Calculated properties

G0W0 from r²SCAN (with r²SCAN's spin-orbit coupling added) predicts that hexagonal CdTe (#180) has a theoretical least direct gap by G0W0 with spin-orbit coupling of 1.04 eV and a theoretical excess of the least direct gap over the band gap by G0W0 with spin-orbit coupling of 0.10 eV. G0W0 from r²SCAN (with r²SCAN's spin-orbit coupling added) predicts that tetragonal ordered Cd0.2Zn0.8Se (#119) has a theoretical least direct gap by G0W0 with spin-orbit coupling of 2.31 eV and a theoretical excess of the least direct gap over the band gap by G0W0 with spin-orbit coupling of 0.00 eV. G0W0 from r²SCAN (with r²SCAN's spin-orbit coupling added) gives MgZnSnO4 (Imma) a theoretical least direct gap by G0W0 with spin-orbit coupling of 4.68 eV and a theoretical excess of the least direct gap over the band gap by G0W0 with spin-orbit coupling of 0.05 eV. G0W0 from r²SCAN (with r²SCAN's spin-orbit coupling added) gives rhombohedral Sb2Se2S (#166) a theoretical least direct gap by G0W0 with spin-orbit coupling of 0.25 eV and a theoretical excess of the least direct gap over the band gap by G0W0 with spin-orbit coupling of 0.00 eV. G0W0 from r²SCAN (with r²SCAN's spin-orbit coupling added) gives orthorhombic MgGeN2 (#33) a theoretical least direct gap by G0W0 with spin-orbit coupling of 4.60 eV and a theoretical excess of the least direct gap over the band gap by G0W0 with spin-orbit coupling of 0.00 eV. G0W0 from r²SCAN (with r²SCAN's spin-orbit coupling added) gives monoclinic Ag2HgGeTe2S2 (#5) a theoretical least direct gap by G0W0 with spin-orbit coupling of 0.74 eV and a theoretical excess of the least direct gap over the band gap by G0W0 with spin-orbit coupling of 0.00 eV. G0W0 from r²SCAN (with r²SCAN's spin-orbit coupling added) gives orthorhombic ZnAs (#61) a theoretical least direct gap by G0W0 with spin-orbit coupling of 1.32 eV and a theoretical excess of the least direct gap over the band gap by G0W0 with spin-orbit coupling of 0.45 eV. G0W0 from r²SCAN (with r²SCAN's spin-orbit coupling added) gives Al2SiTe (I-42d) a theoretical least direct gap by G0W0 with spin-orbit coupling of 1.66 eV and a theoretical excess of the least direct gap over the band gap by G0W0 with spin-orbit coupling of 0.00 eV. G0W0 from r²SCAN (with r²SCAN's spin-orbit coupling added) gives HgCdSe2 (P-4m2) a theoretical least direct gap by G0W0 with spin-orbit coupling of 0.48 eV and a theoretical excess of the least direct gap over the band gap by G0W0 with spin-orbit coupling of 0.00 eV. G0W0 from r²SCAN (with r²SCAN's spin-orbit coupling added) gives orthorhombic Na2RuONBr5 (#62) a theoretical least direct gap by G0W0 with spin-orbit coupling of 3.67 eV and a theoretical excess of the least direct gap over the band gap by G0W0 with spin-orbit coupling of 0.02 eV. G0W0 from r²SCAN (with r²SCAN's spin-orbit coupling added) predicts that chalcopyrite BeSnP2 has a theoretical least direct gap by G0W0 with spin-orbit coupling of 1.88 eV and a theoretical excess of the least direct gap over the band gap by G0W0 with spin-orbit coupling of 0.08 eV. G0W0 from r²SCAN (with r²SCAN's spin-orbit coupling added) gives rhombohedral CaSn2I6 (#166) a theoretical least direct gap by G0W0 with spin-orbit coupling of 2.82 eV and a theoretical excess of the least direct gap over the band gap by G0W0 with spin-orbit coupling of 0.00 eV.